Calculated properties

zinc blende ZnSe [No. 216], Li atom occupying a Zn lattice site
functional: HSE06
remark: not checked against measurements
upper limit of the stable charge-state range: 0.00 e
lowest stable defect charge state: -1 e